DFT results

amorphous SiO$_{2}$ surface bearing 4.1 OH groups per nm², reaction O-H* + SiH2I2 → O-SiHI2* + H2 at a full inhibitor layer of (dimethylamino)trimethylsilane (bound by SiMe3(NMe2) + H* → SiC3H9* + C2H7N; 2.8 per nm²), less one molecule per cell,, simulation cell cross-section 1.45 nm² by rev-vdW-DF2//r2SCAN+rVV10 (remark: not checked against measurements; one patch of a glass that a learned potential made; the slab has a lower form) -> reaction energy with the products still adsorbed, referenced to the separated reactants -0.67 eV, E(separated products) − E(separated reactants) -0.60 eV
clean (0001) surface of ruthenium, reaction Ru(EtCp)2 → C14H17Ru* + H* (by C-H scission; Ru(EtCp)2 = bis(ethylcyclopentadienyl)ruthenium) at a full inhibitor layer of (dimethylamino)dimethyl(3,3,3-trifluoropropyl)silane (bound by SiMe2(C2H4CF3)(NMe2) → SiC7H15NF3* + ½ H2; 1.9 per nm²), less one molecule per cell,, 1.57 nm² slab cell, gas phase at 10 Pa by transition-state theory on rev-vdW-DF2//r2SCAN+rVV10 (remark: not checked against measurements; an unconfirmed saddle; assumes that the H is carried off; with estimated vibrations) -> log10 of the net rate per site in s⁻¹ at 150 °C, ignoring competing reactions 4.2, log10 of the net rate per site in s⁻¹ at 250 °C, ignoring competing reactions 4.1, log10 of the net rate per site in s⁻¹ at 350 °C, ignoring competing reactions 4.1
amorphous HfO$_{2}$ surface bearing 6.7 OH groups per nm², reaction HfCl4 → HfCl3* + Cl* at a full inhibitor layer of butanoic acid (bound by nPrCOOH + OH* → C4H7O2* + H2O; 5.0 per nm²), simulation cell cross-section 1.19 nm² by ωB97M-V//r2SCAN+rVV10 (remark: not checked against measurements; in the adsorbed product the ligand only bridges to the surface; one patch of a glass that a learned potential made; other bonds change too; the inhibitors move aside, over an unknown barrier) -> reaction energy with the products still adsorbed, referenced to the separated reactants -1.24 eV
clean (111) surface of copper, reaction [C4H9S]* + TiI4 → I* + [C4H9S]TiI3 at a full inhibitor layer of butanethiol (bound by BuSH → C4H9S* + ½ H2; 6.1 per nm²), less one molecule per cell,, 1.48 nm² slab cell, gas phase at 10 Pa by transition-state theory on optB88-vdW//r2SCAN+rVV10 (remark: not checked against measurements; from a constrained structure, not a true saddle; the top may be a constrained point on the way into the layer; with estimated vibrations) -> Arrhenius activation energy referenced to the adsorbed state at 400 °C 2.01 eV, log10 of the forward rate constant from the adsorbed state (s⁻¹) at 400 °C -1.9, log k$_{b}$ (base 10, backward reaction, s⁻¹) at 400 °C -1.7, decadic logarithm of the reaction probability per incident molecule at 400 °C -12.5
pristine TiN(100), reaction Ru(EtCp)(NC4H4) → C11H12NRu* + H* (by C-H scission, on the surface's metal atoms; Ru(EtCp)(NC4H4) = (ethylcyclopentadienyl)(pyrrolyl)ruthenium) at a full inhibitor layer of aniline (bound by aniline → C6H6N* + ½ H2; 4.5 per nm²), less one molecule per cell,, simulation cell cross-section 1.78 nm² by r2SCAN+rVV10 (remark: not checked against measurements) -> transition-state energy relative to the separated reactants 0.49 eV, reaction barrier from the adsorbed state 1.11 eV, TS energy on the inhibited surface relative to that on the uninhibited surface, each at its best site 1.01 eV
clean (110) surface of tungsten, reaction Hf(MeCp)2Me2 → C14H19Hf* + H* (by C-H scission; Hf(MeCp)2Me2 = dimethylbis(methylcyclopentadienyl)hafnium) at a full inhibitor layer of acetic acid (bound by AcOH → C2H3O2* + ½ H2; 7.4 per nm²), less one molecule per cell,, 1.48 nm² slab cell, gas phase at 10 Pa by transition-state theory on rev-vdW-DF2//r2SCAN+rVV10 (remark: not checked against measurements; its electronic state is in doubt; with estimated vibrations) -> Arrhenius activation energy referenced to the adsorbed state at 250 °C 2.32 eV, log10 of the forward rate constant from the adsorbed state (s⁻¹) at 250 °C -11.0